Computed values

| Formula | Theory | Result |
|---|---|---|
| I-42d CdSnAs2(101) on P-3m1 CaMg2N2(0001) | r²SCAN+rVV10 with HSE06 band edges | valence offset (film less substrate) 0.899 eV |
| InAs0.375P0.625/In0.6875Al0.3125P on InP(001) | HSE06 + SOC | electron barrier from the first layer into the second 0.591 eV; hole barrier from the first layer into the second 0.288 eV; calculated first layer's gap 0.956 eV; calculated second layer's gap 1.83 eV |